| Compound | Space group | System | Functional | Remark | Result |
|---|---|---|---|---|---|
| Pb3CdTe4 | Cmmm | Tl atom occupying a Pb lattice site (site 2 of 2), 1 in 12 | r2SCAN-L | doubtful: it includes the strain energy of another functional's geometry | substitution energy 0.49 eV |
| Hf5TaC2 | P3m1 | - | PET-MAD-S 1.6 (machine-learned potential) | - | formation energy -0.54 eV per atom |
| LaRu2Sb2 (101) surface | I4/mmm | 8.2 Å film | MACE-MPA-0 (machine-learned potential) | - | surface energy 1.07 J/m² |
| Pd3Au2Al | C2/m | neutral Au vacancy (site 3 of 3), 36-atom cell | BLYP | - | density of states within about 0.4 eV of the Fermi level 0.288 states/eV per atom |
| CaMgSbI | R-3m | nanosheet, 2 layers | HSE06+D3 | - | electron affinity 3.50 eV |
| Pt4Si | P4/nmm | - | r2SCAN+D3(BJ) | doubtful | density of states within about 0.2 eV of the Fermi level 0.523 states/eV per atom |
| ZrS (100) surface | P4/nmm | 5.4 Å film | r2SCAN+SOC | - | surface energy 1.36 J/m² |
| CaScSn6 | P4/mmm | Nb atom occupying a Sc lattice site, 1 in 4 | HISS | - | density of states within about 0.4 eV of the Fermi level 0.398 states/eV per atom |
| Cd8Zn2SeS7Te2 | C2 | - | PBEsol | - | formation energy -0.56 eV per atom |
| MgZn4 | C2/m | neutral Zn-on-Mg antisite, 30-atom cell | N12 | - | density of states within about 0.4 eV of the Fermi level 0.307 states/eV per atom |
| Mg3Y3PdCuAl | P3 | neutral Mg interstitial, 27-atom cell | HSE06 | - | density of states within about 0.4 eV of the Fermi level 0.530 states/eV per atom |
| Nb3Mo3PtAl | R3 | Pb atom occupying an Al lattice site, 1 in 4 | r²SCAN | - | lattice constant a 7.219 Å; lattice constant c 8.782 Å; mean distance from the doped site to its 12 nearest neighbours 2.936 Å; change in volume per atom 1.375 % |
| ZrPt2Se5Te | Cm | nanosheet, 2 layers | rVV10 | - | electron effective mass 0.59 electron masses |
| Sc2TaNbO8 | C2 | N atom occupying an O lattice site (site 4 of 4), 1 in 32 | HSE06 | - | lattice constant a 6.792 Å; lattice constant b 10.62 Å; lattice constant c 4.930 Å; mean distance from the doped site to its nearest neighbour 1.953 Å; change in volume per atom 0.543 % |
| HfTiZr2Se2O10 | Cm | - | rev-vdW-DF2 | - | formation energy -2.41 eV per atom |
| InGa4PSb4 (11-20) surface | R3m | 4.3 Å film | HSE06 | - | ionization energy 5.36 eV |
| Ba2DySbS6 | Fm-3m | - | r2SCAN+SOC | - | calculated band gap 0.00 eV |
| Ti2Pt2Se5Te3 | P3m1 | neutral Te interstitial, 36-atom cell | rVV10 | - | largest shift of a host atom 0.619 Å |
| Fe4IrAl5 | - | (110) film, about 8 Å thick, with Zn for the outermost Al | HSE06 | doubtful | work function 4.56 eV |
| Mn3Si | Fm-3m | - | r2SCAN-L | - | magnetic moment 0.74 μB per atom |
| Na2Lu2SO3 | C2 | - | PBEsol | doubtful: the cell's symmetry or starting geometry may have kept it from a lower structure | volume 15.2 Å³ per atom |
| BaScAuS3 | P21/m | - | r²SCAN | - | lattice constant a 8.078 Å; lattice constant b 3.964 Å; lattice constant c 9.139 Å |
| Hf3TiS4Se4 | Cm | - | PET-OMAD-S+D3(BJ) (machine-learned potential) | - | bulk modulus 46 GPa |
| Ca3PBr2Cl | P4/mmm | - | LDA | - | elastic Debye temperature 337.9 K |